Calculated properties

| crystal | symmetry | functional | result |
|---|---|---|---|
| MnCo | Imma | r²SCAN + SOC | mL(Mn) with spins along the c direction 0.014 μB; local orbital moment on Mn for spin quantisation along the a axis 0.010 μB |
| Ti4Mn3Ru | P4/mmm | r²SCAN + SOC | mL(Ru) with spins along the c direction 0.011 μB; local orbital moment on Ru for spin quantisation along the a axis 0.009 μB |